First-principles data

Formula  Space group  System  Method  Remark  Result
α-PbO2  Pbcn  +0.5% uniaxial strain along [100]  DFT (LDA)  -  E(ε) − E(0) 0.058 meV per atom; uniaxial stress (tension positive) 0.468 GPa
ThNF  R-3m  +2.25% biaxial strain in the (0001) plane, other dimensions held  DFT-PBEsol  -  E(ε) − E(0) 16.68 meV per atom; average in-plane stress (tensile positive) 7.300 GPa
wurtzite AlN  P63mc  +1.5% shear strain between [0001] and [1-100]  WC  -  E(ε) − E(0) 0.820 meV per atom; shear stress σ_s 1.658 GPa
B2PAs  P-4m2  +3% shear strain between [100] and [001]  DFT (r2SCAN)  -  E(ε) − E(0) 6.218 meV per atom; shear stress σ_s 5.257 GPa
Sn2GeSe3  P3m1  -1.6% biaxial strain in the (11-20) plane  SOGGA11  doubtful  E(ε) − E(0) 5.519 meV per atom; average in-plane stress (tensile positive) -2.160 GPa
Al5BN6  P31m  +2% uniaxial strain along [0001]  PET-OMat-S+D3(BJ) (machine-learned potential)  -  E(ε) − E(0) 4.425 meV per atom; uniaxial stress (tension positive) 7.518 GPa
Si7C  P-4m2  -0.5% biaxial strain in the (001) plane  MEAM (force field)  -  E(ε) − E(0) 0.496 meV per atom; average in-plane stress (tensile positive) -0.903 GPa
SrCaYAgSe4  P2/m  -0.8% biaxial strain in the (001) plane  DFT-PBEsol  -  E(ε) − E(0) 0.913 meV per atom; average in-plane stress (tensile positive) -0.729 GPa
Sr2Sb2O2S3  C2/m  +1.2% biaxial strain in the (001) plane  DFT-PBEsol  -  E(ε) − E(0) 2.077 meV per atom; average in-plane stress (tensile positive) 1.274 GPa
YScIn2N4  P2/m  +1.2% biaxial strain in the (001) plane  DFT-PBEsol  -  E(ε) − E(0) 4.139 meV per atom; average in-plane stress (tensile positive) 4.548 GPa
AlB2N3  Cmc21  +1% biaxial strain in the (001) plane  DFT-PBEsol  -  E(ε) − E(0) 3.084 meV per atom; average in-plane stress (tensile positive) 7.035 GPa
tetragonal SrHfO3  I4/mcm  +3% biaxial strain in the (001) plane  DFT-PBEsol  -  E(ε) − E(0) 22.26 meV per atom; average in-plane stress (tensile positive) 8.437 GPa